DFT results

Compound, Symmetry, Theory, Result, observed
α-gallium germanium telluride, -, r²SCAN+rVV10, crystal density 5.40 g cm⁻³; formation energy with respect to competing phases -3 meV per atom; E_coh per atom 3.48 eV/atom, "density = 5.46 g/cm³ (rhombohedral, calculated from lattice parameters, X-ray)"
2H-copper scandium oxide, P63/mmc, DFT-r2SCAN, crystal density 4.59 g cm⁻³; formation energy with respect to competing phases 12 meV per atom; E_coh per atom 5.99 eV/atom, -
SrBe2N2, I4/mcm, DFT-r2SCAN, ion-clamped dielectric constant (r²SCAN) 4.66, -
+1.5% strained HO-Si-CH2-Si-F dimer structure, -, DFT-PBE, E_strain + E_steric -0.05 eV per dimer, -